Simulation summary

Calculations on Mn at the Σ17 (410)[001] symmetric tilt grain boundary in fcc Cu (substituted for Cu, areal solute concentration 1.26 atoms/nm²) with PBEsol + Landauer transport (remark: the same calculation in r2SCAN missed its lab check on pure metals' clean boundaries; the functionals differ widely on the added resistance; what a magnetic solute adds depends strongly on the functional; may not be converged) yield a spin-resolved specific resistance (spin up) of 0.265 fΩ m² and a spin-down RA product of 0.379 fΩ m².